{"compound": "lithium magnesium indium oxide LiMg6InO8", "space_group": "P4/mmm", "method": "PBE", "wavenumber of the lowest-lying optical phonon at the Brillouin zone centre (negative if imaginary) [cm^-1]": 142.0}
{"compound": "hafnium platinum silicide HfPtSi", "space_group": "F-43m", "system": "(110) biaxial strain, ε = -1%", "method": "PBE", "calculated minimum direct energy gap [eV]": 2.054}
{"compound": "Ba2TiOF6", "space_group": "Cc", "method": "PBEsol", "remark": "doubtful", "electron effective mass m* [m₀]": 5.95}
{"compound": "hafnium tin oxide HfSn3O8", "space_group": "P-4m2", "method": "HSE06@PBE", "calculated E_gap [eV]": 2.80}
{"compound": "B2 SiCo", "method": "r2SCAN", "calculated E_gap [eV]": 0.00}
{"compound": "V2Se5", "space_group": "I4/mmm", "system": "at 6 GPa", "method": "PBEsol", "remark": "doubtful: the k-mesh, or the interpolation on it, may be too coarse", "density of states within about 0.2 eV of the Fermi energy [states/eV per atom]": 0.682}
{"compound": "Ag-Cu-Sn compound Ag3Cu3Sn2", "space_group": "Pm", "system": "+1.5% uniaxial deformation along [010]", "method": "RPBE", "density of states within about 0.2 eV of the Fermi energy [states/eV per atom]": 0.285, "energy relative to the unstrained structure [meV atom⁻¹]": 0.883, "applied uniaxial stress (σ > 0 for tension) [GPa]": 1.192}
{"compound": "InBN2", "space_group": "P3m1", "method": "PBEsol", "remark": "doubtful: the cell is unstable against strain in DFT", "elastic stiffness c11 [GPa]": 31.14, "elastic stiffness c12 [GPa]": 330.0, "elastic stiffness c13 [GPa]": 110.0, "elastic stiffness c33 [GPa]": 563.3, "elastic stiffness c44 [GPa]": 49.04}